Computed values

We ran r²SCAN on tetragonal NbMo2CrN2 (P4mm, tetragonal) (remark: doubtful) and found that its D(E) averaged from about 0.2 eV below to about 0.2 eV above EF is 0.441 states/eV per atom, its spin polarisation near the Fermi level is 21.89 % and its highest spin moment of any atom is 2.739 μB.
We ran GGA-PBEsol on NbNi4 (I4/m) and found that its V/N is 11.6 Å3/atom.